First-principles data

According to optB86b-vdW, CaSb3O4I3 (Cm) has a formation energy per atom of -1.38 eV atom⁻¹.
According to HSE06, Rb2LiSc(BO3)2 (P-3m1) has a formation energy per atom of -2.50 eV atom⁻¹.
According to rev-vdW-DF2, CNOF5 (P1) has a formation energy per atom of -1.38 eV atom⁻¹.
At the r2SCAN level, CdI2-type CaI2 (P-3m1) shows a formation energy per atom of -1.87 eV atom⁻¹. Measurements on CaI2 (P-3m1) find a formation enthalpy of -127.8 kcal/mol, or -1.847 eV/atom (CdI2 type, 298 K).
At the r2SCAN level, Mg2ZnTeO6 (Ibca) shows a formation energy per atom of -2.02 eV atom⁻¹.
According to rev-vdW-DF2, AgPH2Se2 (C2/m) has a formation energy per atom of -0.03 eV atom⁻¹.
At the PBEsol level, Ba2AlGeSi2 (P-6m2) shows a formation energy per atom of -0.46 eV atom⁻¹.
At the r2SCAN+rVV10 level, Ba2NiH6 (C2/m) shows a formation energy per atom of -0.48 eV atom⁻¹.
At the r2SCAN level, LiRhS2 (R-3m) shows a formation energy per atom of -0.92 eV atom⁻¹.
At the r2SCAN+rVV10 level, Sr3Mn4Hg2P6 (C2/m) shows a formation energy per atom of -0.74 eV atom⁻¹.
At the r2SCAN level, chalcopyrite BeSiN2 shows a formation energy per atom of -1.40 eV atom⁻¹.
At the r2SCAN level, KSn2(PO4)3 (R-3c) shows a formation energy per atom of -2.29 eV atom⁻¹.
At the r2SCAN level, ThMgGe (Pnma) shows a formation energy per atom of -0.55 eV atom⁻¹.
According to HSE06, hexagonal CsAlF4 has a formation energy per atom of -3.50 eV atom⁻¹.
At the r2SCAN level, ThAuSn (P63/mmc) shows a formation energy per atom of -0.68 eV atom⁻¹.
According to HSE06, Bi2MoO6 (Fmm2) has a formation energy per atom of -1.53 eV atom⁻¹.
According to r2SCAN+rVV10, inverse perovskite Nd3AlN has a formation energy per atom of -0.92 eV atom⁻¹.
At the r2SCAN+rVV10 level, POF3 (P-3m1) shows a formation energy per atom of -2.67 eV atom⁻¹.
According to r2SCAN, LiCaPdGe (Pnma) has a formation energy per atom of -0.56 eV atom⁻¹.
According to r2SCAN, K2BaNb3O9 (P4/mmm) has a formation energy per atom of -2.92 eV atom⁻¹.
According to r2SCAN+rVV10, PbHBr (P4/nmm) has a formation energy per atom of -0.38 eV atom⁻¹.
According to r2SCAN+rVV10, Sr4Bi3 (I-43d) has a formation energy per atom of -1.10 eV atom⁻¹.
According to r2SCAN+rVV10, KNaTeS2 (Cmc21) has a formation energy per atom of -0.88 eV atom⁻¹.
According to r2SCAN, YbFeRuP2 (I-4m2) has a formation energy per atom of -0.92 eV atom⁻¹.
At the r2SCAN+rVV10 level, KTaNbO5 (Amm2) shows a formation energy per atom of -2.87 eV atom⁻¹.
At the r2SCAN level, LaAsS (Pnma) shows a formation energy per atom of -1.90 eV atom⁻¹.
According to r2SCAN, Na2CdO2 (I4/mmm) has a formation energy per atom of -1.29 eV atom⁻¹.
According to r2SCAN, MgTlH3 (Pm-3m) has a formation energy per atom of 0.02 eV atom⁻¹.
According to r2SCAN+D4, AuAlTe2 (I-42d) has a formation energy per atom of -0.32 eV atom⁻¹.
According to r2SCAN+rVV10, RbCaI3 (R3c) has a formation energy per atom of -1.78 eV atom⁻¹.
At the r2SCAN level, ScNi2Si3 (I4/mmm) shows a formation energy per atom of -0.68 eV atom⁻¹.
According to r2SCAN+rVV10, Cs2InTe2Se2 (P-4m2) has a formation energy per atom of -0.93 eV atom⁻¹.